Simulation summary

crystal & symmetry & system & functional & remark & result \\
\hline
hafnon (HfO$_{4}$Si) & - & P–H defect pair ($\mathrm{P_{Si}}$–$\mathrm{H_{i}}$), defect charge -2, C1 point symmetry & PBEsol at r²SCAN's lattice & the structure may be metastable in r2SCAN & length of the shortest H–Si bond at the defect center 1.582 Å; average distance between the defect P atom and 3 neighboring O atoms 1.593 Å \\
one Ti atom on free-standing monolayer 1H-MoSe2 with two Se vacancies, one in each face and as close as they can be & - & - & r²SCAN+rVV10 & this method missed its lab check & E$_{sheet}$ + E$_{free}$ atom − E$_{sheet}$+atom at the most stable site 4.73 eV; transition-state energy for penetration relative to the free atom -2.50 eV; energy relative to bulk Ti at its deepest site 0.15 eV; formation energy of the pass-through transition state, referenced to bulk Ti 2.37 eV; energy of the most strongly bound site measured from the adatom state on the pristine sheet -2.75 eV; transition-state energy of through-layer migration, adatom on the pristine layer as reference -0.52 eV \\
Si(100)-(2×1), with one F on each dimer atom & - & C atom (bonded to H, N and C; one of 2 alike) of intact adsorbed pyridine, coverage 0.85 per nm² & PBEsol ΔSCF on r²SCAN+rVV10 geometries & not checked against measurements; at best metastable, as a reacted form is lower; less sure, as electrons probably drifted into a level that the hole pulls down & core-level C 1s binding-energy shift (relative to C bonded to H, N and C in gaseous pyridine) 0.63 eV \\
amorphous In-Ga-O with In:Ga = 2:1 & - & O atom (bonded to 1 In and 2 Ga; 3.05 Å from the defect) at an O vacancy holding one H (charge -1; as H on metal; the missing O was bonded to 2 In and 1 Ga; nearest metals In at 1.8 Å, In at 2.2 Å, Ga at 2.9 Å, Ga at 3.2 Å and Ga at 3.2 Å) & r2SCAN & such values missed their lab check; a learned potential made the glass; it may ionize in a larger cell; metals trap two of the electrons, and in HSE06 such forms are almost never as stable as charge +1 & nuclear quadrupole coupling constant C_Q of ¹⁷O 5.72 MHz; η$_{Q}$ 0.64 \\
CH$_{3}$CH$_{2}$CH$_{3}$ adsorbed on Al$_{3}$Sc(111) exposing both Al and Sc atoms & - & - & rev-vdW-DF2 & this method missed its lab check & ΔE$_{ads}$ (negative for stable adsorption) -0.39 eV; ΔE$_{form}$ (ref. CH$_{4}$(g) and H$_{2}$(g)) 0.94 eV \\
Rh5/Ag(111) & - & before reaction with the surface & r²SCAN+rVV10 & this method missed its lab check & energy of the heaped or upright form less the flat-lying form 0.24 eV \\
OH-covered wurtzite ZnO(10-10) with 3.0 terminal OH nm⁻², 3.0 bridging OH nm⁻² and 3.0 H$_{2}$O nm⁻² & - & band of the torsion of OH2 bonded to Zn (mixed with the bend of OH bonded to Zn; 4 modes per cell), 1.3 nm² supercell & rev-vdW-DF2 & such values missed their lab check in r2SCAN+rVV10 & harmonic band position averaged over modes with intensities as weights 794 cm^-1 \\
gas-phase oxidative-addition pathway from Co(CH$_{2}$CHCH$_{2}$)(CO)$_{2}$ + Si$_{2}$H$_{6}$ to Co(CH$_{2}$CHCH$_{2}$)(SiH$_{3}$)$_{2}$(CO)$_{2}$ & - & - & ωB97M-V//ωB97X-D3(BJ) & this method missed its lab check on activation energies & activation enthalpy ΔH‡ at 298 K for the singlet pathway from isolated reactants 28.1 kJ mol⁻¹ \\
Ru & P6$_{3}$/mmc & free-standing (0001) slab, 1.71 nm thick,, thickness: 8 atomic layers, top-side adsorbate: ordered F at 7.9 atoms/nm², temperature: 300 K, transport direction: [1-100] & PBEsol on rescaled r²SCAN geometries & not checked against measurements & ballistic conductance per unit width G/W 30.6 G₀/nm; G$_{ballistic}$/A 1.40 ×10¹⁵ S/m²; ballistic conductance per unit area normalised by its bulk value 0.986; relative conductivity σ/σ$_{bulk}$ (constant-τ approximation, same τ for both) 0.775; G$_{bal}$/G$_{bal}$,clean along the same crystal direction 0.916 \\
amorphous TiO$_{2}$ film surface with an areal OH density of 4.1/nm² & - & reaction [C4H11O3P]* + Ru(tmm)(CO)3 → [C4H11O3P]Ru(tmm)(CO)2* + CO (Ru(tmm)(CO)3 = tricarbonyl(trimethylenemethane)ruthenium) at a full inhibitor layer of butylphosphonic acid (bound by BuPO3H2 + OH* → PC4H10O3* + H2O; 3.4 per nm²), 1.46 nm² supercell, gas pressure 10 Pa & transition-state theory on r²SCAN+rVV10 & not checked against measurements; one patch of a glass that a learned potential made; the separated products may be too high; with estimated vibrations & Arrhenius activation energy for desorption of the gaseous product at 250 °C 0.20 eV; log10(ν$_{des}$ / s⁻¹) of the gaseous product at 250 °C 14.3; log10[k$_{des}$(product) (s⁻¹)] at 250 °C 12.4 \\
amorphous InGaZnO4 of low density (4.75 g/cm³) & - & O atom (bonded to 1 Ga and 2 Zn at 1.81 to 1.92 Å) (the higher in coupling of 2 such), defect-free, quenched sample 4 & LAK on r²SCAN geometries & such values missed their lab check; a learned potential made the glass & nuclear quadrupole coupling constant C_Q of ¹⁷O 4.48 MHz \\
amorphous GaF$_{3}$ & - & reaction Ga* + F* + SiCl4(g) → GaCl* + SiFCl3(g) at a top Ga atom (originally bonded to 5 F), surface unit cell of 1.39 nm² & r²SCAN+rVV10 & not checked against measurements; one site of one small amorphous model & reaction energy of the ligand's uptake -0.90 eV \\
SiHCl2 adsorbed on Si/Ti-terminated Ti5Si3(0001) & - & - & rev-vdW-DF2 & the program warned about an electronic state; some starts fell apart, so it may be short-lived & Bader charge on the adsorbate (net) -0.87 e; adsorption-induced work function shift Δφ for a surface area of 1.44 nm² per adsorbate 0.04 eV; maximum harmonic vibrational wavenumber of the adsorbate 1804 cm^-1 \\
Mo & Im-3m & substitutional Rh on the Mo site at the maximum of the generalized stacking fault energy (GSFE) curve for 1/2[1-11] slip on the (110) plane & r2SCAN & - & Bader charge of Rh at the site nearest the fault plane -0.94 e; nearest-neighbor distance of Rh on the site nearest the fault plane 2.66 Å; net atomic charge of Rh from Bader analysis, far from the fault -0.95 e; nearest-neighbor distance of Rh far from the fault 2.764 Å; defect relaxation volume away from the fault, in the bulk-like region -1.6 Å^3 \\
gas-phase negative ion formation via e⁻ + PO$_{2}$I → PO$_{2}$⁻ + I & - & - & r²SCAN-D4//ωB97X-D3(BJ) & not checked against measurements & thermodynamic threshold energy at 0 K -0.92 eV \\
NiSi(010) (clean surface, Pnma indexing, b = shortest axis) & - & Si atom (bonded to 2 H and I, and to Si of the surface) of intact adsorbed SiH2I2, θ = 0.89 nm⁻² & RPBE ΔSCF on r²SCAN+rVV10 geometries & not checked against measurements; the thin slab distorts; the surface is metastable, as it has a lower form; partly dissociated, with a bond stretched by over 18%; at best metastable, as a reacted form is lower & Si 2p3/2 core-level shift relative to Si bonded to 2 H and 2 I in gas-phase SiH$_{2}$I$_{2}$ after adding the work function of the adsorbate-free surface -2.90 eV \\